When Mg solutes at the symmetric Σ7 (21-30)[0001] tilt boundary in hcp Ru (substitutional at Ru site, 1.64 solute atoms/nm²) is calculated with r2SCAN, the smallest distance between an magnesium atom and any ruthenium atom is 2.72 angstrom, the net atomic charge of the Mg solute from Bader analysis is 1.61 e and the solute-induced expansion normal to the boundary (relative to the clean boundary) is 0.06 angstrom.
When RuAl (CsCl prototype) with Al replaced by Mg at the Σ5 [001](310) STGB (solute coverage of 3.55 nm⁻²) is calculated with r2SCAN, the smallest distance between an magnesium atom and any ruthenium atom is 2.60 angstrom, the smallest distance between an magnesium atom and any aluminum atom is 2.63 angstrom, the minimum Mg-Mg distance is 2.98 angstrom, the net atomic charge of the Mg solute from Bader analysis is 1.57 e and the solute-induced expansion normal to the boundary (relative to the clean boundary) is 0.05 angstrom.